Computed values

When BiCdNpO6 (P-31c) is calculated with r2SCAN + spin-orbit coupling, the valence-band spin-splitting energy is 0.00 meV, the valence-band linear Rashba/Dresselhaus spin-splitting coefficient is 0.00 eV Å, the energy separation of the spin-split conduction bands is 0.00 meV and the spin-splitting coefficient α_CB is 0.00 eV Å.
When YCo2RhSi2 (Imma) is calculated with r2SCAN, the C44 is 128 GPa, the C55 is 114 GPa and the C66 is 102 GPa.
We ran r2SCAN on Cu2HfSe2S (C2/m) and found that its b-axis electron effective mass is 0.42 m0, its electron effective mass along a direction 10° from [101] is 1.2 m0 and its effective electron mass at 24° to the c direction is 3.0 m0.
When Ba2U(SH)S4 (Cmc21, No. 36) is calculated with r2SCAN+rVV10 shifted to the HSE06 gap, the refractive index in the long-wavelength limit is 2.28, the high-frequency relative permittivity is 5.20, the 589 nm refractive index is 2.41, the long-wavelength birefringence is 0.195, the double refraction for 589 nm light is 0.247 and the photon energy at which the direct absorption coefficient reaches 1 μm⁻¹ is 2.75 eV.
When Ti5WRh4 (P4/mmm, No. 123) is calculated with r2SCAN, the ε_2 at 3 eV excluding the intraband (Drude) term is 18 and the ε_2 at 5 eV excluding the intraband (Drude) term is 13.
When Pt2Ag3 (Pm, No. 6) is calculated with r2SCAN, the avg. Bader charge (Pt) is -0.25 e and the avg. Bader charge (Ag) is 0.16 e.
When CaLaCoNbO6 (Pc, No. 7) is calculated with r2SCAN+U shifted to the HSE06 gap, the refractive index in the long-wavelength limit is 2.15, the high-frequency relative permittivity is 4.64, the 589 nm refractive index is 2.22, the long-wavelength birefringence is 0.024, the double refraction for 589 nm light is 0.029 and the Abbe coefficient is 25.
We ran r2SCAN on Ti2NiB2 (Cmmm, No. 65) and found that its titanium 3d occupation number per atom is 2.9, its barycentre of the filled part of the Ti 3d band referenced to the Fermi energy is -2.33 eV, its nickel 3d occupation number per atom is 8.7, its barycentre of the filled part of the Ni 3d band referenced to the Fermi energy is -2.37 eV, its boron 2p occupation number per atom is 2.7 and its barycentre of the filled part of the B 2p band referenced to the Fermi energy is -4.04 eV.